We ran DFT-r2SCAN on MnS₅Zn₄ in #156 (at 300 K) and found that its frequency below which heat is carried in 100 nm grains (50%) is 70 cm-1 and its frequency below which heat is carried in 100 nm grains (90%) is 140 cm-1.